When PbSnTeSe (space group No. 25) (-1.5% strain along [100], no Poisson relaxation) is calculated with CAM-B3LYP, the calculated direct band gap is 2.691 eV.